Calculated properties

[HSE06] N_O in amorphous In-Ga-Zn-O (In:Ga:Zn = 3:2:1), in place of an O atom that had two Ga neighbors at 1.85 and 1.88 Å and one In neighbor at 2.20 Å (remark: a learned potential made the glass; not checked against measurements, and a related check on crystals missed; one site in one model): reaction energy E_r for occupying the vacant O site from ½N2 (charge state going from 0 to -1, electron chemical potential at the CBM, negative if downhill) = 0.15 eV, reaction energy E_r for occupying the vacant O site from ½N2 (charge state going from +2 to -1, electron chemical potential at the CBM, negative if downhill) = 0.90 eV
[HISS] substitutional Cl at the O site in amorphous In2O3, averaged over sites (remark: a learned potential made the glass; not checked against measurements; the sites that gave a value needn't be typical): reaction energy E_r for occupying the vacant O site from ½Cl2 (charge state going from 0 to +1, electron chemical potential at the CBM, negative if downhill) = -1.74 eV, reaction energy E_r for occupying the vacant O site from ½Cl2 (charge state going from +2 to +1, electron chemical potential at the CBM, negative if downhill) = -1.61 eV
[r2SCAN] F_O in amorphous In-Ga-Zn-O (In:Ga:Zn = 1:2:1), in place of an O atom that had two Ga neighbors at 1.82 and 1.90 Å and one In neighbor at 2.20 Å (remark: a learned potential made the glass; not checked against measurements; one site in one model): reaction energy E_r for occupying the vacant O site from ½F2 (charge state going from 0 to +1, electron chemical potential at the CBM, negative if downhill) = -4.71 eV, reaction energy E_r for occupying the vacant O site from ½F2 (charge state going from +2 to +1, electron chemical potential at the CBM, negative if downhill) = -4.29 eV
[HSE06] N on O's site in amorphous InGaZnO4, at an O site originally bonded to Ga at 1.93 Å, Zn at 1.95 Å, Ga at 1.97 Å (remark: a learned potential made the glass; not checked against measurements, and a related check on crystals missed; one site in one model): reaction energy E_r for occupying the vacant O site from ½N2 (charge state going from 0 to -1, electron chemical potential at the CBM, negative if downhill) = 0.69 eV, reaction energy E_r for occupying the vacant O site from ½N2 (charge state going from +2 to -1, electron chemical potential at the CBM, negative if downhill) = 1.82 eV
[HSE06 (relaxed in HSE06)] F_O in amorphous In-Ga-Zn-O (In:Ga:Zn = 4:2:3), averaged over sites (remark: a learned potential made the glass; not checked against measurements): reaction energy E_r for occupying the vacant O site from ½F2 (charge state going from 0 to +1, electron chemical potential at the CBM, negative if downhill) = -4.44 eV
[HSE06] Cl on O's site in amorphous In-Ga oxide (In:Ga = 1:2), at an O site originally bonded to Ga at 1.87 Å, Ga at 1.88 Å, Ga at 2.04 Å (remark: a learned potential made the glass; not checked against measurements; one site in one model): reaction energy E_r for occupying the vacant O site from ½Cl2 (charge state going from 0 to +1, electron chemical potential at the CBM, negative if downhill) = -1.82 eV, reaction energy E_r for occupying the vacant O site from ½Cl2 (charge state going from +2 to +1, electron chemical potential at the CBM, negative if downhill) = -1.54 eV
[r2SCAN] O-site N in amorphous Ga-Zn mixed oxide ([Ga]:[Zn] = 1:5), parent site O, CN = 4: Ga (1.82 Å), Zn (1.96, 2.02, 2.38 Å) (remark: a learned potential made the glass; not checked against measurements, and a related check on crystals missed; one site in one model): reaction energy E_r for occupying the vacant O site from ½N2 (charge state going from 0 to -1, electron chemical potential at the CBM, negative if downhill) = 0.18 eV, reaction energy E_r for occupying the vacant O site from ½N2 (charge state going from +2 to -1, electron chemical potential at the CBM, negative if downhill) = -0.81 eV
[DD-PBE0] F on O's site in amorphous In-Ga-Zn oxide (In:Ga:Zn = 4:1:1), at an O site originally bonded to Ga at 2.07 Å, In at 2.18 Å, In at 2.19 Å, In at 2.20 Å (remark: a learned potential made the glass; not checked against measurements; one site in one model): reaction energy E_r for occupying the vacant O site from ½F2 (charge state going from +2 to +1, electron chemical potential at the CBM, negative if downhill) = -4.51 eV
[r2SCAN] F on O's site in amorphous In-Ga-Zn oxide (In:Ga:Zn = 10:1:1), at an O site originally bonded to Ga at 1.84 Å, In at 2.04 Å, In at 2.14 Å (remark: a learned potential made the glass; not checked against measurements; one site in one model): reaction energy E_r for occupying the vacant O site from ½F2 (charge state going from 0 to +1, electron chemical potential at the CBM, negative if downhill) = -4.40 eV, reaction energy E_r for occupying the vacant O site from ½F2 (charge state going from +2 to +1, electron chemical potential at the CBM, negative if downhill) = -4.00 eV
[HSE06 (relaxed in HSE06)] O-site Cl in amorphous In-Zn mixed oxide ([In]:[Zn] = 1:5), O site, d(O–Zn) = 1.96, 1.98, 2.00 Å and d(O–In) = 2.23 Å in the defect-free cell (remark: a learned potential made the glass; not checked against measurements; one site in one model): reaction energy E_r for occupying the vacant O site from ½Cl2 (charge state going from 0 to +1, electron chemical potential at the CBM, negative if downhill) = -2.07 eV, reaction energy E_r for occupying the vacant O site from ½Cl2 (charge state going from +2 to +1, electron chemical potential at the CBM, negative if downhill) = -2.29 eV
[DD-PBE0] Cl on O's site in amorphous In-Ga-Zn oxide (In:Ga:Zn = 2:1:2), mean over sites (remark: a learned potential made the glass; not checked against measurements): reaction energy E_r for occupying the vacant O site from ½Cl2 (charge state going from 0 to +1, electron chemical potential at the CBM, negative if downhill) = -1.31 eV, reaction energy E_r for occupying the vacant O site from ½Cl2 (charge state going from +2 to +1, electron chemical potential at the CBM, negative if downhill) = -2.25 eV
[HSE06] Cl_O in amorphous In-Ga-Zn-O (In:Ga:Zn = 5:1:3), averaged over sites (remark: a learned potential made the glass; not checked against measurements; the sites that gave a value needn't be typical): reaction energy E_r for occupying the vacant O site from ½Cl2 (charge state going from 0 to +1, electron chemical potential at the CBM, negative if downhill) = -1.40 eV, reaction energy E_r for occupying the vacant O site from ½Cl2 (charge state going from +2 to +1, electron chemical potential at the CBM, negative if downhill) = -0.91 eV
[r2SCAN] N_O in amorphous In-Ga-Zn-O (In:Ga:Zn = 1:1:2), in place of an O atom that had two Ga neighbors at 1.79 and 1.85 Å and one Zn neighbor at 1.94 Å (remark: a learned potential made the glass; not checked against measurements, and a related check on crystals missed; one site in one model): reaction energy E_r for occupying the vacant O site from ½N2 (charge state going from 0 to -1, electron chemical potential at the CBM, negative if downhill) = 0.44 eV, reaction energy E_r for occupying the vacant O site from ½N2 (charge state going from +2 to -1, electron chemical potential at the CBM, negative if downhill) = 0.76 eV
[HSE06] F on O's site in amorphous Ga-Zn oxide (Ga:Zn = 1:2), at an O site originally bonded to Ga at 1.83 Å, Ga at 1.85 Å, Zn at 1.99 Å (remark: a learned potential made the glass; not checked against measurements; one site in one model): reaction energy E_r for occupying the vacant O site from ½F2 (charge state going from 0 to +1, electron chemical potential at the CBM, negative if downhill) = -3.82 eV, reaction energy E_r for occupying the vacant O site from ½F2 (charge state going from +2 to +1, electron chemical potential at the CBM, negative if downhill) = -5.41 eV
[HISS] substitutional N at the O site in amorphous Ga2O3, averaged over sites (remark: a learned potential made the glass; not checked against measurements, and a related check on crystals missed): reaction energy E_r for occupying the vacant O site from ½N2 (charge state going from 0 to -1, electron chemical potential at the CBM, negative if downhill) = -1.39 eV, reaction energy E_r for occupying the vacant O site from ½N2 (charge state going from +2 to -1, electron chemical potential at the CBM, negative if downhill) = -3.77 eV
[DD-PBE0] F_O in amorphous In-Ga-Zn-O (In:Ga:Zn = 2:1:1), on a host O site, original nearest neighbours Zn (1.91 Å), Zn (1.95 Å), In (2.18 Å) and In (2.28 Å) (remark: a learned potential made the glass; not checked against measurements; one site in one model): reaction energy E_r for occupying the vacant O site from ½F2 (charge state going from 0 to +1, electron chemical potential at the CBM, negative if downhill) = -4.48 eV, reaction energy E_r for occupying the vacant O site from ½F2 (charge state going from +2 to +1, electron chemical potential at the CBM, negative if downhill) = -4.95 eV
[DD-PBE0] N on O's site in amorphous In-Ga-Zn oxide (In:Ga:Zn = 2:3:1), mean over sites (remark: a learned potential made the glass; not checked against measurements, and a related check on crystals missed; the sites that gave a value needn't be typical): reaction energy E_r for occupying the vacant O site from ½N2 (charge state going from 0 to -1, electron chemical potential at the CBM, negative if downhill) = -0.37 eV, reaction energy E_r for occupying the vacant O site from ½N2 (charge state going from +2 to -1, electron chemical potential at the CBM, negative if downhill) = -1.57 eV
[HISS] N on O's site in amorphous In-Ga oxide (In:Ga = 1:5), at an O site originally bonded to Ga at 1.87 Å, Ga at 1.89 Å, In at 2.13 Å (remark: a learned potential made the glass; not checked against measurements, and a related check on crystals missed; one site in one model): reaction energy E_r for occupying the vacant O site from ½N2 (charge state going from 0 to -1, electron chemical potential at the CBM, negative if downhill) = -1.45 eV
[HISS] N_O in amorphous In-Ga-Zn-O (In:Ga:Zn = 1:1:4), O site originally coordinated by Ga (1.84 Å), two Zn (1.99 and 2.25 Å) and In (2.18 Å) (remark: a learned potential made the glass; not checked against measurements, and a related check on crystals missed; one site in one model): reaction energy E_r for occupying the vacant O site from ½N2 (charge state going from 0 to -1, electron chemical potential at the CBM, negative if downhill) = -0.86 eV, reaction energy E_r for occupying the vacant O site from ½N2 (charge state going from +2 to -1, electron chemical potential at the CBM, negative if downhill) = -1.81 eV
[HSE06] O-site Cl in amorphous In-Ga mixed oxide ([In]:[Ga] = 2:1), averaged over sites (remark: a learned potential made the glass; not checked against measurements; only 4 of 8 sites gave a value; the sites that gave a value needn't be typical): reaction energy E_r for occupying the vacant O site from ½Cl2 (charge state going from 0 to +1, electron chemical potential at the CBM, negative if downhill) = -1.80 eV, reaction energy E_r for occupying the vacant O site from ½Cl2 (charge state going from +2 to +1, electron chemical potential at the CBM, negative if downhill) = -1.00 eV
[DD-PBE0] N on O's site in amorphous In-Ga oxide (In:Ga = 3:1), at an O site originally bonded to Ga at 1.93 Å, Ga at 1.93 Å, In at 2.13 Å (remark: a learned potential made the glass; not checked against measurements, and a related check on crystals missed; one site in one model): reaction energy E_r for occupying the vacant O site from ½N2 (charge state going from 0 to -1, electron chemical potential at the CBM, negative if downhill) = 0.45 eV, reaction energy E_r for occupying the vacant O site from ½N2 (charge state going from +2 to -1, electron chemical potential at the CBM, negative if downhill) = 0.92 eV
[HSE06] Cl_O in amorphous In-Ga-Zn-O (In:Ga:Zn = 3:1:1), on a host O site, original nearest neighbours Zn (2.00 Å), Zn (2.06 Å), In (2.12 Å) and In (2.21 Å) (remark: a learned potential made the glass; not checked against measurements; one site in one model): reaction energy E_r for occupying the vacant O site from ½Cl2 (charge state going from 0 to +1, electron chemical potential at the CBM, negative if downhill) = -2.31 eV, reaction energy E_r for occupying the vacant O site from ½Cl2 (charge state going from +2 to +1, electron chemical potential at the CBM, negative if downhill) = -1.89 eV
[r2SCAN] O-site F in amorphous In-Zn mixed oxide ([In]:[Zn] = 5:1), at the position of a host O atom formerly bound to In (2.04 Å), In (2.11 Å) and In (2.15 Å) (remark: a learned potential made the glass; not checked against measurements; one site in one model): reaction energy E_r for occupying the vacant O site from ½F2 (charge state going from 0 to +1, electron chemical potential at the CBM, negative if downhill) = -5.34 eV, reaction energy E_r for occupying the vacant O site from ½F2 (charge state going from +2 to +1, electron chemical potential at the CBM, negative if downhill) = -4.30 eV
[HISS] O-site F in amorphous Ga-Zn mixed oxide ([Ga]:[Zn] = 1:1), parent site O, CN = 4: Ga (1.83 Å), Zn (1.97, 2.07, 2.31 Å) (remark: a learned potential made the glass; not checked against measurements; one site in one model): reaction energy E_r for occupying the vacant O site from ½F2 (charge state going from 0 to +1, electron chemical potential at the CBM, negative if downhill) = -4.15 eV, reaction energy E_r for occupying the vacant O site from ½F2 (charge state going from +2 to +1, electron chemical potential at the CBM, negative if downhill) = -6.78 eV
[DD-PBE0] F_O in amorphous In-Ga-Zn-O (In:Ga:Zn = 1:3:6), where the removed O had bonds to Ga (1.85 Å), Zn (1.96 and 2.05 Å) and In (2.63 Å) (remark: a learned potential made the glass; not checked against measurements; one site in one model): reaction energy E_r for occupying the vacant O site from ½F2 (charge state going from 0 to +1, electron chemical potential at the CBM, negative if downhill) = -3.79 eV, reaction energy E_r for occupying the vacant O site from ½F2 (charge state going from +2 to +1, electron chemical potential at the CBM, negative if downhill) = -4.64 eV
[DD-PBE0] O-site Cl in amorphous In-Zn mixed oxide ([In]:[Zn] = 1:1), O site, originally CN = 4 with r(O–In) = 2.10, 2.14, 2.17, 2.18 Å (remark: a learned potential made the glass; not checked against measurements; one site in one model): reaction energy E_r for occupying the vacant O site from ½Cl2 (charge state going from 0 to +1, electron chemical potential at the CBM, negative if downhill) = -1.31 eV, reaction energy E_r for occupying the vacant O site from ½Cl2 (charge state going from +2 to +1, electron chemical potential at the CBM, negative if downhill) = -1.23 eV
[r2SCAN] N on O's site in amorphous In-Ga-Zn oxide (In:Ga:Zn = 1:4:1), at an O site originally bonded to Ga at 1.82 Å, Zn at 1.96 Å, In at 2.08 Å (remark: a learned potential made the glass; not checked against measurements, and a related check on crystals missed; one site in one model): reaction energy E_r for occupying the vacant O site from ½N2 (charge state going from 0 to -1, electron chemical potential at the CBM, negative if downhill) = 0.73 eV, reaction energy E_r for occupying the vacant O site from ½N2 (charge state going from +2 to -1, electron chemical potential at the CBM, negative if downhill) = -0.51 eV